Simulation summary

PET-MAD-S 1.6 (machine-learned potential) predicts that CoB2 [P63/mmc] (remark: without LO-TO splitting) has a highest Γ-point phonon frequency of 699 cm⁻¹.